First-principles data

1. Ir(CH2CHCH2)(CO)(ads) → Ir(CH2CHCH2)(ads) + CO(ads) on Ir(211): rev-vdW-DF2 (remark: this method missed its lab check) forward barrier E_a,fwd, referenced to the adsorbed reactant 0.61 eV
2. reaction Ru(CH3C(O)CHC(CH2)O)(acac)2* → Ru(acac)2* + CH3C(O)CHC(CH2)O* on Ru(0001) precovered with 15.7 Si per nm², 1.59 nm² cell, acac: acetylacetonate: harmonic transition-state theory on optB88-vdW//rev-vdW-DF2 (remark: the same calculation in rev-vdW-DF2 missed its lab check on clean surfaces' barriers; the search may have missed a lower arrangement of the layer) log10(k_f/s⁻¹) at 200 °C 8.5, log10(k_f/s⁻¹) at 300 °C 9.2, log10(k_f/s⁻¹) at 400 °C 9.7, base-10 logarithm of the per-site reverse rate constant in s⁻¹ at 300 °C and unit coverages -11.7
3. amorphous InGaZnO4 of low density (5.53 g/cm³), O atom (bonded to 1 In, 1 Ga and 2 Zn; 3.05 Å from the defect) at interstitial H (charge -1; as H on metal; nearest metals Zn at 1.7 Å, In at 1.9 Å, Zn at 2.9 Å, In at 2.9 Å and In at 3.4 Å): r2SCAN (remark: such values missed their lab check; a learned potential made the glass; usually not the lowest form at this charge) ¹⁷O NMR quadrupolar coupling parameter C_Q -3.33 MHz, η_Q 0.68
4. surface-aminated monoclinic HfO2(001) with 3.8 × 10¹⁴ bridging NH2/cm² and 3.8 × 10¹⁴ bridging OH/cm², after adsorption of 3.8 × 10¹⁴ HCl/cm², removal of one surface atom as H2O(g), 1.05 nm² cell: rev-vdW-DF2//r²SCAN+rVV10 (remark: not checked against measurements; a rebuilt layer, which a real surface needn't reach; an upper bound; the starting surface has a lower form) energy required for removal at the least strongly held site found, any ligands being taken from the surface 2.10 eV
5. N-on-O substitutional defect near the amorphous HfO2/amorphous InGaZn4O7 heterointerface, 6.7 Å into the amorphous InGaZn4O7 from interface 1: HISS (remark: one site in one model; a metastable level in HSE06; the same calculation in HSE06 missed its lab check) thermodynamic transition level ε(0/-1) relative to the valence band maximum of amorphous InGaZn4O7 2.14 eV
6. isolated neutral S–Mn atom pair, lowest electronic state found, the interaction energy over the bare nuclei's repulsion: scalar-relativistic r²SCAN (remark: not checked against measurements) Coulomb screening function at an internuclear distance of 1.8 Å -0.000933
7. a-GaZnO (Ga:Zn = 1:2), Zn atom (bonded to 4 O at 1.91 to 2.01 Å), defect-free, quenched sample 1: r2SCAN (remark: such values missed their lab check; a learned potential made the glass) zinc-67 quadrupolar coupling C_Q 14.0 MHz, η_Q 0.48
8. Si (Fd-3m), ordered alloy with Sn on 1 of 16 Si sites, neutral Si15Sn cell of symmetry F-43m, in shear on (111) along [11-2], other stresses relaxed: r2SCAN (remark: on a k-mesh that may miss the band edges) computed E_LUMO − E_HOMO (shear strain = 38.5%, zero if carrier-doped by the guest) 0.00 eV, computed E_LUMO − E_HOMO (shear strain = 40.2%, zero if carrier-doped by the guest) 0.00 eV, computed E_LUMO − E_HOMO (shear strain = 42%, zero if carrier-doped by the guest) 0.00 eV
9. anatase TiO2 with 1 Zn for Ti and 1 W for Ti in 8 formula units, lowest arrangement found, stress-free: PBEsol (remark: the same calculation in r2SCAN+rVV10 missed its lab check; these methods wrongly put other TiO2 phases below rutile) energy relative to rutile -55.1 meV per formula unit
10. CH3C(CH2)CH2(ads) on Si-terminated WSi2(112), tetragonal phase: rev-vdW-DF2 (remark: this method missed its lab check) formation energy relative to CH4(g) and H2(g) 2.25 eV
11. hydrogen segregated at the Mo(110)∥Si-terminated 3C-SiC(111) coincidence interface, one solute atom per 0.84 nm², matched at 6:5 surface cells, rotated by 19.5°, SiC strained by 2.3% and 0.2%: RPBE (remark: not checked against measurements; an idealized interface, with no sites tried inside the SiC) segregation energy at the most stable site, relative to an interstitial site in bulk Mo (negative = favorable segregation) -0.71 eV
12. gaseous SiF(NH3), name: amminefluorosilicon: ωB97M-V//ωB97X-D3(BJ) E(cation//cation) − E(cation//neutral) -0.13 eV